DFT results

| formula | space group | method | result |
|---|---|---|---|
| Sc7P3 | P6_3mc | r2SCAN meta-GGA | mass density 3.42 g/cm^3; ΔE vs. competing phases 9 meV atom⁻¹; cohesive energy 4.89 eV per atom; density of states at the Fermi level 0.56 per eV per atom |
| PtTe | R-3m | rev-vdW-DF2 | mass density 11.57 g/cm^3; ΔE vs. competing phases -6 meV atom⁻¹; density of states at the Fermi level 0.49 per eV per atom |
| In3SbTe2 | P-3m1 | r²SCAN+rVV10 | mass density 6.92 g/cm^3; ΔE vs. competing phases 52 meV atom⁻¹; cohesive energy 2.93 eV per atom; density of states at the Fermi level 0.24 per eV per atom |
| SmZnPO | R-3m | HSE06 hybrid DFT | mass density 6.30 g/cm^3; ΔE vs. competing phases -67 meV atom⁻¹ |